When orthorhombic Hg4S3Te [Pmn21] is calculated with DFT (r2SCAN), the bulk elastic modulus is 52 GPa.
We ran r2SCAN+rVV10 on beta-AlGaO3 and found that its bulk elastic modulus is 196 GPa.
When orthorhombic BCo [Pnma] is calculated with DFT (r2SCAN), the bulk elastic modulus is 326 GPa.
We ran r2SCAN+rVV10 on tetragonal LiNaTe [P4/nmm] and found that its bulk elastic modulus is 26 GPa.
When Sc2Nb3Si3 [Cmcm] is calculated with DFT (r2SCAN), the bulk elastic modulus is 148 GPa.
We ran DFT (r2SCAN) on VFe14Al [Pm-3m] and found that its bulk elastic modulus is 167 GPa.
When monoclinic La16O16S8Se3Tc [Cm] is calculated with DFT (r2SCAN), the bulk elastic modulus is 71 GPa.
When Zr15TaO32 [I222] is calculated with DFT (r2SCAN), the bulk elastic modulus is 183 GPa.
When monoclinic BiO9Ta3 [P21/m] is calculated with r2SCAN+rVV10, the bulk elastic modulus is 136 GPa.
When rhombohedral MoPd3 [R-3m] is calculated with DFT (r2SCAN), the bulk elastic modulus is 207 GPa.
When orthorhombic AuTeY2 [Cmcm] is calculated with DFT (r2SCAN), the bulk elastic modulus is 72 GPa.
We ran DFT (r2SCAN) on rhombohedral BrClNa2 [R-3m] and found that its bulk elastic modulus is 25 GPa.
When Cr12Rh17 [I-43m] is calculated with DFT (r2SCAN), the bulk elastic modulus is 192 GPa.
We ran r2SCAN+U+rVV10 on triclinic Cr8F48Mg3Sr [P-1] and found that its bulk elastic modulus is 21 GPa.
When BaRu2Sb2 [I4/mmm] is calculated with DFT (r2SCAN), the bulk elastic modulus is 63 GPa.
When orthorhombic InIrZn [Pnma] is calculated with DFT (r2SCAN), the bulk elastic modulus is 129 GPa.